BAs (F-43m) with Si on 6.25% of the B sites (2.3×10²¹ cm⁻³), periodic array of neutral dopants, at the undoped r2SCAN lattice, no spin-orbit coupling by HSE06 on r2SCAN geometries (remark: this method missed its lab check) -> electron conductivity effective mass 0.389 m₀, ω$_p$ (unscreened) 2.85 eV
Zn$_2$SnO$_4$ (P$_{4122}$) with Mo replacing 12.5% of the Zn atoms, i.e. 3.1×10²¹ Mo atoms per cm³, periodically repeated neutral dopants, site with 6 O neighbors, r2SCAN lattice constants of the pristine host, no SOC by TASK on r2SCAN geometries (remark: the same calculation in HSE06 missed its lab check) -> electron conductivity effective mass 0.701 m₀, ω$_p$ (unscreened) 2.46 eV
BP (F-43m) with C on 1.56% of the B sites (6.7×10²⁰ cm⁻³), periodic array of neutral dopants, at the undoped r2SCAN lattice, no spin-orbit coupling by LAK on r2SCAN geometries (remark: the same calculation in HSE06 missed its lab check; the mass is rough, as the band is strongly mixed) -> electron conductivity effective mass 0.380 m₀, ω$_p$ (unscreened) 1.56 eV
InSb (F-43m) with S on 1.56% of the Sb sites (2.3×10²⁰ cm⁻³), periodic array of neutral dopants, at the undoped r2SCAN+rVV10 lattice, no spin-orbit coupling by LAK on r2SCAN geometries (remark: the same calculation in HSE06 missed its lab check; the band is ill-defined at some k-points; the sampled k-points may miss some valleys) -> electron conductivity effective mass 0.167 m₀, ω$_p$ (unscreened) 1.36 eV
SnO2 (P42/mnm) with I on 3.12% of the O sites (1.7×10²¹ cm⁻³), periodic array of neutral dopants, at the undoped r2SCAN lattice, site symmetry m, no spin-orbit coupling by DFT (r2SCAN) (remark: the same calculation in HSE06 missed its lab check; the host is distorted throughout the cell; another form is close in energy, and other methods may prefer it) -> electron conductivity effective mass 0.490 m₀, ω$_p$ (unscreened) 2.20 eV